Hf3MoSi4 (No. 6) by PBEsol -> density of states within about 0.2 eV of the Fermi energy 0.533 states/eV per atom, spin polarization near the Fermi level 9.41 %, largest single-site spin moment (m_max) 0.316 Bohr magnetons
AgCuAl2 (P-6m2), -1.5% biaxial strain in the (0001) plane, other dimensions held by r²SCAN -> density of states within about 0.2 eV of the Fermi energy 0.202 states/eV per atom, average in-plane stress (tensile positive) -4.448 GPa